DFT results

We ran PBEsol on La$_2$S$_2$HF (space group P-6m2) and found that its calculated band gap is 1.79 eV.
We ran HSE06 on LaFe2P2 (space group I4/mmm) (at 6 GPa) and found that its lowest q = 0 optical phonon frequency ν$_{opt}$ (minus sign if imaginary) is 157.9 cm-1.
When Hf$_2$H$_4$Se$_3$S (space group Cm) is calculated with r²SCAN+D3(BJ) (remark: doubtful), the electron band mass is 0.55 m_e.
When TaCu (space group Cmmm) (keeping the TaAl lattice) is calculated with PBEsol, the density of states within about 0.2 eV of the Fermi energy is 0.896 states/eV per atom, the average v$_F$ is 5.079 10⁵ m/s, the Drude ħω_p (rms average over x, y and z) is 6.676 eV and the orientation-averaged ρλ product is 6.506 10⁻¹⁶ Ω m².
We ran PBEsol on RbTaO$_3$ (rubidium tantalate) (space group R-3) and found that its m$_h$* (harmonic average over directions) is 1.667 m_e, its Hill shear modulus is 33.78 GPa, its modulus of elasticity (Hill average) is 88.01 GPa, its elastic stiffness constant C$_{11}$ is 191.3 GPa and its elastic stiffness constant C$_{12}$ is 98.34 GPa.
When Sr2TaNbF14 (space group Pm) is calculated with SevenNet-0+D3(BJ) (machine-learned potential), the bulk modulus is 53 GPa.
We ran N12 on Mg2ZnC3N6 (space group C2/m) (at 16 GPa) and found that its mean atomic volume is 9.1 A^3/atom.
When CoNi$_7$ (space group Cmmm) is calculated with r²SCAN, the calculated band gap is 0.00 eV.
We ran PET-OMat-S (machine-learned potential) on Zn$_6$HgS$_6$Se (space group R3m) (remark: without LO-TO splitting) and found that its highest Γ-point phonon frequency is 325 cm-1.
We ran MS-PBEl on TaSe$_2$H (space group R3m) and found that its electron band mass is 0.56 m_e.
When HfRuVSi2 (space group I-4m2) is calculated with HSE06 (remark: doubtful; without LO-TO splitting), the highest Γ-point phonon frequency is 530 cm-1.
We ran r²SCAN on Al$_5$AsSb$_4$ (space group I-4m2) and found that its density is 4.114 g cm⁻³, its mean nearest-neighbour distance is 2.622 Å, its unit-cell parameter a is 4.305 Å and its Al-site bond length averaged over the 4 nearest neighbours is 2.635 Å.